Se2S (C2), (010) plane strained biaxially by +1% | HSE06+D3 | wavenumber of the lowest-lying optical phonon at the Brillouin zone centre (negative if imaginary) 83.80 cm^-1
Rb2Sr2AsSb (P4mm) | DFT (PBEsol) (remark: without LO-TO splitting) | highest Γ-point phonon frequency 147 cm^-1
Sn2Ge3C (Imm2) | AM05 | DOS within ~0.2 eV of EF 0.125 states/eV per atom
Ni5Zr (Cmmm), +1.6% uniaxial strain parallel to [010] | DFT (r2SCAN) | wavenumber of the lowest-lying optical phonon at the Brillouin zone centre (negative if imaginary) 136.4 cm^-1
Sn3Pb2Si3 (P3m1), on the lattice of Sn3Ge2Si3 | DFT (r2SCAN) (remark: without LO-TO splitting) | highest Γ-point phonon frequency 396 cm^-1
BiCuOTe (P4/nmm) | rev-vdW-DF2 | theoretical band gap Eg 0.00 eV [experimental value: optical gap 0.4 eV (optical absorption)]
Ca6S5Se (C2/m), -3% uniaxial strain parallel to [100] | MACE-MPA-0 (machine-learned potential) | E_strain 5.859 meV per atom | applied uniaxial stress (σ > 0 for tension) -2.587 GPa
BaB2PbO6 (R-3), +3% biaxial strain in (10-10), no Poisson relaxation | DD-r2SCANH | theoretical direct band gap 4.928 eV
In6NP2As3 (P3m1), (0001) plane strained biaxially by -1% | DFT (r2SCAN) (remark: without LO-TO splitting) | highest Γ-point phonon frequency 502 cm^-1
ZnBa2H6 (P-3m1) | DFT (PBEsol) | volume per atom 12.8 Å3/atom
NaAlS2 (I-4m2) | PET-MAD-S 1.6 (machine-learned potential) (remark: without LO-TO splitting) | highest Γ-point phonon frequency 511 cm^-1
tetragonal perovskite PbBaO3, +2% biaxial strain in (100), no Poisson relaxation | hybrid DFT (HSE06) | theoretical direct band gap 0.309 eV
GaHg2CuTe4 (I-42m) | hybrid DFT (HSE06) | theoretical band gap Eg 0.59 eV
Sn4GeSi3 (Cm) | SG4 | formation energy from the elements 0.11 eV/atom
CdHgVO4 (Cm) | PBEsol+DMFT | maximum long-time d-shell magnetic moment in the paramagnetic phase 1.019 Bohr magnetons | largest unscreened (instantaneous) d-shell local moment 1.583 Bohr magnetons
HfV3C4 (Pmm2) | PET-OMat-S (machine-learned potential) | bulk modulus B0 183 GPa